formula; symmetry; system; theory; remark; result; experiment
AgIn5S4Se4; P-42m; Al_{In} defect (next to 2 S and 2 Se), 1-in-10 replacement; DFT (PBEsol); -; ΔE_sub -0.93 eV; -
LaNi2PSn; P4/nmm; (100) surface, 8.5 Å thick layer; vdW-DF-cx; doubtful: it includes the strain energy of another functional's geometry; surface energy 1.43 J m-2; -
Ba4O12Sc2SnTa; I4/mmm; -; SevenNet-l3i5 (machine-learned potential); -; "polycrystalline transverse sound velocity 3.396 km s⁻¹; elastic Debye temperature θ_D 459.7 K"; -
Ta5Mn; Cmmm; -; DFT (PBEsol); -; DOS near E_F (about ±0.4 eV) 0.992 states/eV per atom; -
ordered In0.2Ga0.2Al0.6N; Cm; C_{N} defect (next to 2 Al, 1 Ga and 1 In), 1-in-15 replacement; optPBE-vdW; -; "total spin magnetic moment of the cell 0.999 μ_B; maximum spin magnetic moment on a single atom 0.248 μ_B"; -
Se3Ta2; P2_1/m; (010) surface, 10.1 Å thick layer; HSE12; doubtful: it includes the strain energy of another functional's geometry; surface energy 0.63 J m-2; -
NiAs-type aluminum phosphide; -; Co_{Al} defect, 1-in-18 replacement; DFT (r2SCAN); -; DOS near E_F (about ±0.4 eV) 0.151 states/eV per atom; -
GeNiO3; R-3; (11-20) surface, 7.4 Å thick layer; HSE03; -; net spin moment 0.40 μB/atom; -
SrHfIr2Al; I-4m2; (100) surface, 17.0 Å film; HLE17; doubtful; DOS near E_F (about ±0.2 eV) 0.503 states/eV per atom; -
GeSi5C5Sn; P2; neutral C vacancy (site 2 of 3), 24-atom cell; DFT (r2SCAN); -; "average outward displacement of the defect's nearest neighbors -0.003 angstrom; largest displacement magnitude among host-lattice atoms 0.359 angstrom"; -
AsBrCdHg; Pmma; -; PET-MAD-S 1.6+D3(BJ) (machine-learned potential); -; V/N 30.2 Å³ per atom; -
Hf2SSe5Zr; Cm; -; HSE06+D3; -; V/N 25.3 Å³ per atom; -
AlO3V; P2_1/m; (110) surface, 10.4 Å thick layer; r2SCAN+D3(BJ)-ATM; "not the ground state; doubtful: it includes the strain energy of another functional's geometry"; surface energy 1.33 J m-2; -
hexagonal perovskite cesium vanadium trichloride; -; (11-20) surface, 10.8 Å thick layer; HSEsol; not the ground state; calculated band gap 2.58 eV; -
BiLaO2Te; I4mm; (100) surface, 6.1 Å thick layer; HSE03; -; E_vac − E_CBM 4.12 eV; -
In2Te5; Cmc21; -; HSE06+D3; -; calculated band gap 1.31 eV; -
AlTi8; I4/mmm; (001) surface, 5.9 Å thick layer; hybrid DFT (HSE06); doubtful: it includes the strain energy of another functional's geometry; surface energy 1.86 J m-2; -
LaPRh; P6_3/mmc; Se_{P} defect, 1-in-8 replacement; DFT (r2SCAN); -; DOS near E_F (about ±0.4 eV) 0.682 states/eV per atom; -
ordered CaZn2Ga1.5Al0.5; C222; Ge_{Ga} defect (5-fold site), 1-in-9 replacement; AM05; doubtful: it includes the strain energy of another functional's geometry; ΔE_sub -0.21 eV; -
Al10Ga13N25Pb2; P1; far configuration; hybrid DFT (HSE06); -; "calculated widest band gap in the vicinity of the Fermi level 2.134 eV; calculated E_LUMO − E_HOMO 0.926 eV"; -
GeMo3Si5; Imm2; (010) surface, 4.8 Å thick layer; DFT (r2SCAN); -; DOS near E_F (about ±0.2 eV) 0.848 states/eV per atom; -
Mg2Tl; P-62m; -; DFT (r2SCAN); -; "unit-cell parameter a 8.125 angstrom; lattice parameter c 3.631 angstrom; ρ 6.071 g/cm^3; mean nearest-neighbour (NN) spacing 2.970 angstrom; shortest interatomic contact 2.931 angstrom"; "a = 8.083, c = 3.68 Å (Fe2P type, powder, Guinier X-ray diffraction); Mg2Tl (Fe2P type, P-62m): density 6.05 g/cm³ (powder, X-ray density)"
NbCuTe2; P21/m; (010) surface, 5.7 Å film; DFT (r2SCAN); -; "mean nearest-neighbour (NN) spacing 2.566 angstrom; distance between the top and bottom atomic planes of the slab 4.711 angstrom; shortest interatomic contact 2.464 angstrom"; -
Ga2InSe2Te; Cm; freestanding sheet, thickness 1 layer; HSE12s; -; electron band mass 0.18 mₑ; -